With DFT-HSE06, we obtain for the (Si_B–Si_B) defect complex in c-boron nitride (charge +1, spin 1/2, about C2v symmetry, nucleus: B with 4 N at 1.53 to 1.58 Å, 2.55 Å from the atom with the most spin, mean of 2 alike) a quadrupole coupling eQVzz/h of ¹¹B of -0.51 MHz, a field-gradient asymmetry η of 0.19, a net spin on the atom (in its Voronoi cell) of 0.036 electrons, a net s spin on the atom (in its PAW sphere) of 0.001 electrons and a net p spin on the atom (in its PAW sphere) of -0.002 electrons.